{"compound": "AlH3(N(CH3)3) adsorbed on Al-terminated γ-TiAl(110)", "method": "RPBE//rev-vdW-DF2", "remark": "the same calculation in rev-vdW-DF2 missed its lab check on binding energies", "harmonic-oscillator adsorption free energy at 10 Pa, 200 °C [eV]": 0.32, "harmonic-oscillator adsorption free energy at 10 Pa, 300 °C [eV]": 0.60, "harmonic-oscillator adsorption free energy at 10 Pa, 400 °C [eV]": 0.87}